{"compound": "B–Ge pair (neutral atoms, isolated)", "system": "interaction energy as a fraction of the bare internuclear repulsion, lowest state identified", "method": "scalar-relativistic r2SCAN", "remark": "not checked against measurements", "screening function φ(0.1 Å)": 0.484, "screening function φ(0.125 Å)": 0.420, "screening function φ(0.15 Å)": 0.364, "screening function φ(0.2 Å)": 0.275, "screening function φ(0.25 Å)": 0.213, "screening function φ(0.3 Å)": 0.171}
{"compound": "Se–Ir pair (neutral atoms, isolated)", "system": "interaction energy as a fraction of the bare internuclear repulsion, lowest state identified", "method": "scalar-relativistic r2SCAN", "remark": "not checked against measurements", "screening function φ(0.8 Å)": 0.0114, "screening function φ(0.9 Å)": 0.00791, "screening function φ(1 Å)": 0.00545}
{"compound": "Zn–Tc pair (neutral atoms, isolated)", "system": "interaction energy as a fraction of the bare internuclear repulsion, lowest state identified", "method": "scalar-relativistic r2SCAN", "remark": "not checked against measurements; r2SCAN's free Tc atom has a configuration that isn't the lowest in CCSD(T)", "screening function φ(1 Å)": 0.00716, "screening function φ(1.1 Å)": 0.00503, "screening function φ(1.2 Å)": 0.00353, "screening function φ(1.3 Å)": 0.00248, "screening function φ(1.4 Å)": 0.00175, "screening function φ(1.5 Å)": 0.00120}
{"compound": "As–Ta pair (neutral atoms, isolated)", "system": "interaction energy as a fraction of the bare internuclear repulsion, lowest state identified", "method": "scalar-relativistic r2SCAN", "remark": "not checked against measurements; lacks spin-orbit coupling, which matters here", "screening function φ(1 Å)": 0.00531, "screening function φ(1.1 Å)": 0.00370, "screening function φ(1.2 Å)": 0.00257, "screening function φ(1.3 Å)": 0.00177, "screening function φ(1.4 Å)": 0.00119, "screening function φ(1.5 Å)": 0.000785}
{"compound": "an isolated pair of neutral Sb and Ta atoms", "system": "lowest electronic state found, the interaction energy over the bare nuclei's repulsion", "method": "scalar-relativistic r2SCAN", "remark": "not checked against measurements; lacks spin-orbit coupling, which matters here", "screening function φ(1.8 Å)": 0.000269, "screening function φ(2 Å)": 3.32e-05, "screening function φ(2.2 Å)": -8.61e-05, "screening function φ(2.4 Å)": -0.000134}
{"compound": "Zn–Se pair (neutral atoms, isolated)", "system": "interaction energy as a fraction of the bare internuclear repulsion, lowest state identified", "method": "scalar-relativistic r2SCAN", "remark": "not checked against measurements", "screening function φ(1.2 Å)": 0.00318, "screening function φ(1.3 Å)": 0.00213, "screening function φ(1.4 Å)": 0.00139, "screening function φ(1.5 Å)": 0.000856, "screening function φ(1.6 Å)": 0.000476, "screening function φ(1.8 Å)": 3e-05}
{"compound": "Si–Cu pair (neutral atoms, isolated)", "system": "interaction energy as a fraction of the bare internuclear repulsion, lowest state identified", "method": "scalar-relativistic r2SCAN", "remark": "not checked against measurements", "screening function φ(0.5 Å)": 0.0675, "screening function φ(0.6 Å)": 0.0470, "screening function φ(0.7 Å)": 0.0322, "screening function φ(0.8 Å)": 0.0210, "screening function φ(0.9 Å)": 0.0138, "screening function φ(1 Å)": 0.00916}
{"compound": "an isolated pair of neutral Ba and Os atoms", "system": "lowest electronic state found, the interaction energy over the bare nuclei's repulsion", "method": "scalar-relativistic r2SCAN", "remark": "not checked against measurements; lacks spin-orbit coupling, which matters here", "screening function φ(2 Å)": -3.77e-05, "screening function φ(2.2 Å)": -9.69e-05}
{"compound": "an isolated pair of neutral Ar and Rh atoms", "system": "lowest electronic state found, the interaction energy over the bare nuclei's repulsion", "method": "scalar-relativistic r2SCAN", "remark": "not checked against measurements", "screening function φ(0.25 Å)": 0.184, "screening function φ(0.3 Å)": 0.147, "screening function φ(0.35 Å)": 0.119, "screening function φ(0.4 Å)": 0.0941, "screening function φ(0.45 Å)": 0.0760, "screening function φ(0.5 Å)": 0.0623}
{"compound": "Sn–Ir pair (neutral atoms, isolated)", "system": "interaction energy as a fraction of the bare internuclear repulsion, lowest state identified", "method": "scalar-relativistic r2SCAN", "remark": "not checked against measurements; lacks spin-orbit coupling, which matters here", "screening function φ(1.1 Å)": 0.00384, "screening function φ(1.2 Å)": 0.00270, "screening function φ(1.3 Å)": 0.00188, "screening function φ(1.4 Å)": 0.00128, "screening function φ(1.5 Å)": 0.000847, "screening function φ(1.6 Å)": 0.000539}
{"compound": "Zn–Zr pair (neutral atoms, isolated)", "system": "interaction energy as a fraction of the bare internuclear repulsion, lowest state identified", "method": "scalar-relativistic r2SCAN", "remark": "not checked against measurements; r2SCAN's free Zr atom has a configuration that isn't the lowest in CCSD(T)", "screening function φ(1 Å)": 0.00744, "screening function φ(1.1 Å)": 0.00530, "screening function φ(1.2 Å)": 0.00379, "screening function φ(1.3 Å)": 0.00272, "screening function φ(1.4 Å)": 0.00196, "screening function φ(1.5 Å)": 0.00142}
{"compound": "Ar–K pair (neutral atoms, isolated)", "system": "interaction energy as a fraction of the bare internuclear repulsion, lowest state identified", "method": "scalar-relativistic r2SCAN", "remark": "not checked against measurements", "screening function φ(0.15 Å)": 0.360, "screening function φ(0.2 Å)": 0.276, "screening function φ(0.25 Å)": 0.221, "screening function φ(0.3 Å)": 0.181, "screening function φ(0.35 Å)": 0.145, "screening function φ(0.4 Å)": 0.118}